DFT results

Q: What does HSE06 give for a pair made of substitutional P on the Si site and H at an interstitial site in hafnon (HfSiO<sub>4</sub>) (charge -1, spin 1/2, about C1 symmetry, nucleus: O with 1 Si at 1.63 Å and 2 Hf at 2.12 to 2.27 Å, 3.17 Å from the atom with the most spin) (remark: this charge is never the stable one)?
A: The ¹⁷O principal hyperfine coupling constant (smallest in magnitude) is -15.9 MHz, the intermediate-magnitude principal value of the ¹⁷O hyperfine tensor is -16.0 MHz, the oxygen-17 hyperfine interaction tensor eigenvalue farthest from zero is -25.3 MHz and the core-polarisation term of the isotropic ¹⁷O HFCC is 2.06 MHz.

Task: estimate the HSE06 result for C on Al's site next to Mg on Al's site in α-Al2O3 [R-3c] (charge +2, spin 1, about C1 symmetry, nucleus: O with 3 Al at 1.86 to 2.06 Å, 2.75 Å from the atom with the most spin).
Answer: ¹⁷O principal hyperfine coupling constant (smallest in magnitude) 33.4 MHz, intermediate-magnitude principal value of the ¹⁷O hyperfine tensor 33.9 MHz, oxygen-17 hyperfine interaction tensor eigenvalue farthest from zero -142 MHz and core-polarisation term of the isotropic ¹⁷O HFCC 49.3 MHz

Task: estimate the HSE06 result for a pair made of substitutional Al on the Si site and substitutional Y on the Zr site in zircon (ZrSiO<sub>4</sub>) (charge -1, spin 1/2, about Cs symmetry, nucleus: O with 1 Si at 1.63 Å and 2 Zr at 2.13 to 2.31 Å, 2.74 Å from the atom with the most spin, mean of 2 alike).
Answer: ¹⁷O principal hyperfine coupling constant (smallest in magnitude) -0.43 MHz, intermediate-magnitude principal value of the ¹⁷O hyperfine tensor -0.58 MHz, oxygen-17 hyperfine interaction tensor eigenvalue farthest from zero -18.7 MHz and core-polarisation term of the isotropic ¹⁷O HFCC 4.81 MHz

Q: What does HSE06 give for substitutional Tc on the Hf site in m-HfO<sub>2</sub> (charge -1, spin 1, about C1 symmetry, nucleus: O with 3 Hf at 2.08 to 2.13 Å, 2.66 Å from the atom with the most spin)?
A: The ¹⁷O principal hyperfine coupling constant (smallest in magnitude) is -11.2 MHz, the intermediate-magnitude principal value of the ¹⁷O hyperfine tensor is -11.7 MHz, the oxygen-17 hyperfine interaction tensor eigenvalue farthest from zero is -20.4 MHz and the core-polarisation term of the isotropic ¹⁷O HFCC is 2.17 MHz.

Q: What does HSE06 give for substitutional Se on the O site in m-ZrO<sub>2</sub> (charge +3, spin 1/2, on the O site with 3 Zr at a mean 2.09 Å, about C1 symmetry, nucleus: O with 3 Zr at 2.07 to 2.18 Å, 2.49 Å from the atom with the most spin) (remark: this charge is never the stable one)?
A: The ¹⁷O principal hyperfine coupling constant (smallest in magnitude) is -9.92 MHz, the intermediate-magnitude principal value of the ¹⁷O hyperfine tensor is -10.1 MHz, the oxygen-17 hyperfine interaction tensor eigenvalue farthest from zero is -76.2 MHz and the core-polarisation term of the isotropic ¹⁷O HFCC is 18.7 MHz.

Q: What does HSE06 give for substitutional Ag on the Mg site in MgO (charge +2, spin 1/2, about D4h symmetry, nucleus: O with 1 Ag at 2.02 Å and 5 Mg at 2.15 to 2.27 Å, 2.02 Å from the atom with the most spin, mean of 4 alike)?
A: The ¹⁷O principal hyperfine coupling constant (smallest in magnitude) is -2.17 MHz, the intermediate-magnitude principal value of the ¹⁷O hyperfine tensor is -2.36 MHz, the oxygen-17 hyperfine interaction tensor eigenvalue farthest from zero is -23.6 MHz and the core-polarisation term of the isotropic ¹⁷O HFCC is 5.34 MHz.

Task: estimate the HSE06 result for a pair made of substitutional Hf on the La site and substitutional Hf on the La site in A-La<sub>2</sub>O<sub>3</sub> (charge +1, spin 1/2, about C1 symmetry, nucleus: O with 1 Hf at 2.02 Å and 3 La at 2.46 to 2.72 Å, part of the defect, 2.02 Å from the atom with the most spin) (remark: this charge is never the stable one).
Answer: ¹⁷O principal hyperfine coupling constant (smallest in magnitude) -8.27 MHz, intermediate-magnitude principal value of the ¹⁷O hyperfine tensor -8.28 MHz, oxygen-17 hyperfine interaction tensor eigenvalue farthest from zero -11.4 MHz and core-polarisation term of the isotropic ¹⁷O HFCC 0.52 MHz

Task: estimate the HSE06 result for substitutional Mn on the Hf site in ordered Hf<sub>0.5</sub>Zr<sub>0.5</sub>O<sub>2</sub> [Pc] (polar orthorhombic phase, Hf and Zr in alternate (001) planes, charge 0, spin 3/2, about C1 symmetry, nucleus: O with 1 Mn at 2.05 Å, 2 Zr at 2.15 to 2.41 Å and 1 Hf at 2.29 Å, 2.05 Å from the atom with the most spin).
Answer: ¹⁷O principal hyperfine coupling constant (smallest in magnitude) -1.14 MHz, intermediate-magnitude principal value of the ¹⁷O hyperfine tensor -1.62 MHz, oxygen-17 hyperfine interaction tensor eigenvalue farthest from zero 6.47 MHz and core-polarisation term of the isotropic ¹⁷O HFCC -1.51 MHz